{"formula": "MoO3-II", "sg": "P21/m", "case": "sheet, 1 layer", "xc": "vdW-DF-cx", "hole effective mass (harmonic mean over directions) [m0]": 1.176}
{"formula": "Al2PAs", "sg": "R3m, No. 160", "xc": "PBE+D3", "hole effective mass (harmonic mean over directions) [m0]": 0.277}
{"formula": "Zn4SSeTe2", "sg": "P3m1, No. 156", "xc": "DFT (PBEsol)", "hole effective mass (harmonic mean over directions) [m0]": 0.234, "VRH shear modulus G [GPa]": 26.12, "VRH-averaged elastic modulus E [GPa]": 68.25, "c11 [GPa]": 94.94, "c12 [GPa]": 42.93}
{"formula": "PbMg2S3O12", "sg": "P63/m, No. 176", "xc": "DFT-LDA", "hole effective mass (harmonic mean over directions) [m0]": 2.401}
{"formula": "Cd2MgZnTe4", "sg": "I-4, No. 82", "xc": "GLLB-SC", "hole effective mass (harmonic mean over directions) [m0]": 0.278}
{"formula": "Mg2HgZnTe4", "sg": "R3m", "xc": "RPBE", "hole effective mass (harmonic mean over directions) [m0]": 0.236}
{"formula": "Ga3PAsSb", "sg": "Imm2, No. 44", "xc": "DFT (PBEsol)", "remark": "doubtful: the gap is so narrow that the bands may be inverted", "hole effective mass (harmonic mean over directions) [m0]": 0.064}
{"formula": "SiSSe", "sg": "P3m1, No. 156", "case": "2D slab, thickness of 3 layers", "xc": "r2SCAN+D3(BJ)", "hole effective mass (harmonic mean over directions) [m0]": 0.402}